Computed values

DFT-r2SCAN gives monoclinic Cu3In2GaO6 in C2/m a density of 6.392 g/cm³, a mean distance to the nearest neighbour of 1.906 Å, a lattice constant a of 5.527 Å, a lattice constant b of 9.580 Å, a lattice constant c of 6.043 Å and a β of the conventional cell of 107.9 °.
DFT-r2SCAN gives orthorhombic PbSbNO2 in Ima2 a density of 9.287 g/cm³, a mean distance to the nearest neighbour of 2.129 Å, a lattice constant a of 8.224 Å, a lattice constant b of 5.730 Å, a lattice constant c of 5.691 Å and a mean distance from the Pb site to its 8 nearest neighbours of 2.763 Å.
DFT-r2SCAN predicts that orthorhombic Ba3SnS4 in Pmm2 (under 6 GPa pressure) has a density of 5.061 g/cm³, a mean distance to the nearest neighbour of 2.850 Å, a shortest distance from Sn to its first shell of neighbours of 2.574 Å, a longest distance from Sn to its first shell of neighbours of 2.711 Å and a change in volume of -13.92 %.
DFT-HSE06 predicts that orthorhombic BaMgSe2 in Cmcm has a density of 4.457 g/cm³, a mean distance to the nearest neighbour of 2.742 Å, a lattice constant a of 4.314 Å, a lattice constant b of 14.70 Å, a lattice constant c of 7.508 Å and a mean distance from the Se site to its 2 nearest neighbours of 2.557 Å.
DFT-PBEsol gives tetragonal LuCoIrGe2 in I-4m2 a density of 11.88 g/cm³, a mean distance to the nearest neighbour of 2.515 Å, a lattice constant a of 3.969 Å, a lattice constant c of 10.14 Å and a mean distance from the Lu site to its 16 nearest neighbours of 3.141 Å.
r2SCAN+D3(BJ) predicts that monoclinic stannic sulfide in P2_1/c has a density of 3.674 g/cm³, a mean distance to the nearest neighbour of 2.407 Å, a lattice constant a of 6.040 Å, a lattice constant b of 8.828 Å, a lattice constant c of 6.255 Å and a β of the conventional cell of 97.75 °. When SnS2 (P-3m1) is measured, the density is 4.5 g/cm³ (288 to 298 K).
DFT-r2SCAN predicts that rhombohedral Pt4Pd in R-3m has a density of 19.38 g/cm³, a mean distance to the nearest neighbour of 2.771 Å, a lattice constant a of 2.772 Å, a lattice constant c of 34.25 Å and a mean distance from the Pd site to its 12 nearest neighbours of 2.771 Å.
DFT-r2SCAN predicts that tetragonal MgCdZn2S4 in P-42m has a density of 3.786 g/cm³, a mean distance to the nearest neighbour of 2.386 Å, a lattice constant a of 5.549 Å, a lattice constant c of 5.636 Å and a mean distance from the S site to its 4 nearest neighbours of 2.418 Å.